Calculated properties

When AlB2-type BaGa2 is calculated with PBEsol + Boltzmann transport with electron-phonon scattering (remark: the same calculation in r2SCAN missed its lab check), the a-axis phonon-limited resistivity at 295 K is 96.7 μΩ·cm, the electron-phonon resistivity at 295 K along [001] is 219 μΩ·cm, the phonon-limited electrical resistivity at 295 K from the direction-averaged conductivity is 119 μΩ·cm and the phonon-limited electron mean free path at 295 K, calculated as ρλ divided by the phonon-limited resistivity is 2.08 nm.

We ran ωB97M-V/SMD//B3LYP-D4 with 12 explicit outer waters on the aqueous equilibrium HNO3 ⇌ NO3⁻ + H⁺ (ligand, in any protonation state: nitrate) (remark: the method's mean absolute error on like measurements is 1.1 log units; a structure keeps a stray imaginary mode; a species often fell apart among outer waters) and found that its ionisation constant pKa at 25 °C is -3.4 and its standard free energy of reaction (ΔG°_r, 25 °C) is -19.5 kJ mol⁻¹.

When the reaction Al(N(CH3)2)2* → Al(N(CH3)2)* + N(CH3)2* on Al-terminated θ-CuAl2(001) precovered with 13.7 O per nm² (A = 1.46 nm²) is calculated with harmonic transition-state theory on RPBE//rev-vdW-DF2 (remark: the surface itself rearranges; the layer rearranges into a lower form than its reference; the layer has a lower arrangement that the search missed; the saddle has no imaginary mode on a rigid slab; may include a further rebuilding of the surface; may be too fast, as any rise to the separated fragments isn't counted), the log₁₀(k_−1/s⁻¹), reverse step, per site with θ = 1 for each reacting adsorbate, T = 300 °C is 6.7.

We ran r²SCAN ΔSCF on r²SCAN+rVV10 geometries on a C atom (in C6H14NSi; bonded to 3 H and Si; one of 2 alike) of the adsorbed product of the step O-H* + SiMe3(NC4H8) → O-SiMe2(NC4H8)* + CH4 on amorphous SiO2 with 4.1 OH groups/nm² (coverage 0.69 × 10¹⁴ cm⁻²) (remark: its lab check passed, but had no case like this; one small patch, and a learned potential made the glass; the surface is metastable, as it has a lower form; the product may have lower forms) and found that its C 1s binding energy (referenced to the vacuum level of the adsorbate-free surface, calibrated to one measured line) is 289.91 eV.

When the fragmentation of surface-bound MoO2(HBr)(NH)Br into surface-bound MoO2(NH)Br and HBr on the (001) face of beta-Mo2N terminated by molybdenum and nitrogen is calculated with r²SCAN+rVV10//rev-vdW-DF2 (remark: this method puts whole depositions too far uphill; the program warned about an electronic state), the reaction energy with each species adsorbed separately is -0.30 eV.

We ran ωB97M-V//ωB97X-D3(BJ) on gaseous InFCl2 (name: dichlorofluoroindium) (remark: not checked against measurements) and found that its IE_v is 12.17 eV, its adiabatic IP is 11.35 eV, its EA_v is 1.14 eV, its adiabatic electron affinity (EA_a) is 2.43 eV and its anion vertical detachment energy is 3.50 eV.

We ran r²SCAN+rVV10 on NaCl-type Al0.83Sc0.17N with Gd substituting 2.08% of the cations (0 GPa, Al39Sc8GdN48 quasirandom supercell, single configuration) and found that its mean net Bader charge of Al is 2.53 e, its mean net Bader charge of Sc is 1.90 e, its mean net Bader charge of Gd is 1.86 e and its mean net Bader charge of N is -2.41 e.

We ran transition-state theory on rev-vdW-DF2//r²SCAN+rVV10 on the reaction N-H* + MoCl5 → N-MoCl4* + HCl on amorphous Si3N4 with surface densities of 4.3 NH2 and 4.3 NH per nm² (in-plane cell area 1.16 nm², pressure of the gas 10 Pa) (remark: this method missed its lab check on sticking probabilities; includes a surface proton's move; its edge-sharing tetrahedra may be unusually reactive; one patch of a glass that a learned potential made; the adsorbed by-product has given its proton to another atom; the slab has a lower form) and found that its log10(r_net / s⁻¹) per site at 150 °C, competing reactions neglected is -4.2, its log10(r_net / s⁻¹) per site at 250 °C, competing reactions neglected is -1.0, its log10(r_net / s⁻¹) per site at 350 °C, competing reactions neglected is 1.2 and its log10(r_net / s⁻¹) per site at 450 °C, competing reactions neglected is 2.6.